Calculated properties

## bare GaN(10-10), surface Ga atom (bonded to 3 N, and to N of the adsorbate; level with the adsorbate-free surface's top heavy atom) beside reacted SiH3(NiPr2) (split into C6H16NSi (on Ga and N) and H (on Ga)), coverage 1.01 per nm²
r2SCAN ΔSCF on r2SCAN+rVV10 geometries results
remark: its lab check passed, but had no case like this; its calibration, in a metal, may not carry over; other products may be lower
binding energy E_b of the gallium 2p3/2 level with respect to the vacuum level of the surface without adsorbates (calibrated to one measured line): 1121.99 eV

## chlorine adatom on iridium (110)
r2SCAN+rVV10 results
remark: not checked against measurements; the program warned about an electronic state; the slab's magnetism may be an artefact
ΔE_ads from the free atom (negative = exothermic): -3.765 eV

## clean (110) surface of tungsten, C atom (bonded to 2 H and 2 C; C-C 1.52 Å) of intact adsorbed BuSH, adsorbate coverage of 0.88 per nm²
r2SCAN ΔSCF on r2SCAN+rVV10 geometries results
remark: not checked against measurements; at best metastable, as a reacted form is lower
initial-state part of the C 1s shift (relative to C bonded to 2 H and 2 C in gaseous BuSH, 1.52 and 1.53 Å from its heavy neighbours, after adding the adsorbate-free surface's work function): 0.93 eV

## zinc blende AlAs (F-43m), O-for-As substitution, charge +1, C3v symmetry, local vibrational mode: the 3rd highest of 5, mostly of atoms other than the defect's O, degenerate, in a phonon gap
HSE06 at r2SCAN's lattice results
remark: its lab check passed, but had no case like this; the structure may be metastable in r2SCAN
harmonic frequency calculated in the 64-atom host supercell with one k-point: 314 1/cm

## rearranged form of amorphous HfO2 with F, then modified (O replaced by 2 F: 1.7 per nm²), recoil ejection of HfF from the surface, kick along the outward normal to the group HfF as a whole, which has 1 Hf-O and 6 Hf-F bonds to the surface and whose Hf lies 1.76 Å below the highest atom, 1.19 nm² cell at 0 K, one trajectory after a recoil of 16.27 eV
r2SCAN molecular dynamics results
remark: may be off, as the trajectory didn't conserve energy well; a learned potential made the glass
potential energy gain after 143.41 fs: 9.16 eV
potential energy gain after 166.9 fs: 8.59 eV
potential energy gain after 193.82 fs: 9.24 eV

## Ge(100)-(2×1), with one H on each dimer atom, etch step (*Ge)2(*GeH)Ge(OH) + H2O(g) + NH3(g) → (*Ge)(*GeH)Ge(OH)2 + *GeH + NH3(g) (H2O breaking the Ge-Ge back bond, with NH3 as the proton's relay), 1.28 nm² cell
r2SCAN+rVV10 results
remark: this method missed its lab check on barriers; a barrierless path may exist
energy barrier from the adsorbed reactants to the transition state: 1.77 eV
ΔE‡ measured from the separated reactants: 0.68 eV
backward activation energy E_a,b (adsorbed products as reference): 0.73 eV

## Hf(CH3O)4 + CH3CH2OH → Hf(CH3CH2O)(CH3O)3 + CH3OH (gas-phase protonolysis)
r2SCAN-D4//ωB97X-D3(BJ) results
remark: the same calculation in ωB97M-V missed its lab check on activation energies; the saddle lies below the separated products
enthalpic barrier at 298 K from infinitely separated reactants along the singlet reaction path: -30.5 kJ mol⁻¹

## cubic CoSi (P213), isolated 1.1 nm thick (100) slab, from projections on atom-centered spheres, film 20 atomic layers thick, both surfaces ending in Co/Si and cut 0.87 Å above the next Co/Si layer, ordered adsorption of 5.2 N atoms per nm² on the upper one, current flow at 300 K along the in-plane <100> direction that conducts better
DFT (r2SCAN) results
remark: magnetic here, unlike the bulk, perhaps spuriously; functionals differ widely on its moments; the adsorbed layer is unstable against desorbing as molecules
layer-resolved ballistic conductance fraction (layer 12 from the top, Co plane): 9.3 %
layer-resolved ballistic conductance fraction (layer 13 from the top, Co plane): 8.9 %
layer-resolved ballistic conductance fraction (layer 14 from the top, Si plane): 0.7 %
layer-resolved ballistic conductance fraction (layer 15 from the top, Si plane): 0.6 %
layer-resolved ballistic conductance fraction (layer 16 from the top, Co plane): 7.6 %
layer-resolved ballistic conductance fraction (layer 17 from the top, Co plane): 14.3 %

## Zr4Al3 (P6/mmm), interstitial O next to a vacancy of Zr, vacancy on the 2d Zr site
LAK + defect scattering theory results
remark: not checked against measurements; only metastable, as the same atoms are lower as a pair
Δρ_0,avg/c in the dilute limit: 56.0 μΩ cm per at.%

## amorphous In-Ga-Zn-O (In:Ga:Zn = 4:1:1), O atom (neighbours Zn at 2.03 Å (which has 5 O), In at 2.05 Å (4 O), In at 2.11 Å (4 O); 2.75 Å from the defect) at an O vacancy holding two H (charge 0; as two H on metals; the missing O was bonded to 4 In; nearest metals In at 2.1 Å, In at 2.2 Å, In at 2.3 Å, In at 2.4 Å and Ga at 3.2 Å)
HSE06 ΔSCF on r2SCAN geometries results
remark: not checked against measurements; a learned potential made the glass
O 1s core-level binding energy shift relative to the O average in the defect-free film: -0.09 eV

## antiparallel (AP) GaSe-type InS on ZrSe2, stacked AbC BaaB from bottom to top, stacking written from the bottom layer up, anion sites capitalized, lattice mismatch fully accommodated by strain
rev-vdW-DF2 results
remark: not checked against measurements
valence band edge referenced to the upper vacuum level: -5.959 eV
CBM vs. vacuum (top surface): -5.392 eV

## clean (110) surface of molybdenum, band of the twist of NH2 bonded to two Mo (mixed with the rock of NH2 bonded to two Mo; wag of NH2 bonded to two Mo; the lower in wavenumber of 2 such; one mode per cell) at the reacting site after the step N2H4 → NH2* + NH2* (N2H4 dissociates at its N-N bond), cell area 1.1 nm²
r2SCAN+rVV10 results
remark: such values missed their lab check in r2SCAN+rVV10; the product may have lower forms
ν̃_harm: 631 1/cm
ν̃_harm with H replaced by ²H: 466 1/cm

## La-doped ferroelectric orthorhombic HfO2 (Pca2_1) with 12.5% of the cations substituted, the dopants clustered on neighboring sites and charge-compensating vacancies on 3.12% of the O sites, stress-free Hf28La4O62 supercell, uniform polarization switching through the Pbcm phase, oxygen passing through the cation planes
DFT (r2SCAN) results
remark: the same calculation in r2SCAN+rVV10 missed its lab check; the polar phase is strongly distorted; real films switch at far lower fields
forward-switching intrinsic E_c, from the steepest gradient of the energy–polarization path: 24.2 MV/cm
intrinsic coercive field from max. dE/dP along the path, backward switching: 24.0 MV/cm

## extra Co atom in OSG (SiCOH) in which one quarter of the bridges are CH2, charge state 0, averaged over the lowest-energy site in each cell
DFT (r2SCAN) results
remark: the glass is a bond-switching model
QTAIM charge of Co: 0.95 e
net magnetic moment (spin): 3 Bohr magnetons

## the aqueous cleavage of the Si-O bond of Si(OH)2F-OSi(OH)3 (a cluster model of SiO2) by water, no further explicit waters, etchant at 1 mol/L, associative path
DLPNO-CCSD(T)/CBS//B3LYP-D4 plus ωB97M-V/SMD solvation results
remark: this method missed its lab check; the change with temperature is unreliable
log10 of the pseudo-first-order Eyring rate constant per bond in s⁻¹ at 80 °C in pure water: -8.0
log10 of the pseudo-first-order Eyring rate constant per bond in s⁻¹ at 160 °C in pure water: -5.1

## diamond (C), N–Al complex (N_C–Al_C), charge -2, atom: C with 3 C at 1.51 to 1.52 Å and 1 Al at 1.87 Å, 1.9 Å from the defect
PBEsol ΔSCF on r2SCAN geometries results
remark: such values missed their lab check; one k-point can split like atoms by about 0.3 eV
C 1s core-level shift relative to the perfect crystal: -3.74 eV